DFT results

scalar-relativistic r2SCAN predicts that an isolated pair of neutral Ta and Hg atoms (lowest electronic state found, spin-unrestricted) has an expectation value of S² (0.45 Å apart) of 0.75, an expectation value of S² (0.5 Å apart) of 3.76, an expectation value of S² (0.6 Å apart) of 3.76, an expectation value of S² (0.7 Å apart) of 3.84, an expectation value of S² (0.8 Å apart) of 8.76 and an expectation value of S² (0.9 Å apart) of 8.76.